DFT results

* Ge2Si in I-4m2: GLLB-SC theoretical band gap 0.9 eV